Computed values

According to PBEsol+D3(BJ), Bi₄AsTe₃SeBr (Cm) has an energy of mixing from Bi4AsTe4Br and Bi4AsSe4Br in the C2/m structure of 7.056 meV/atom.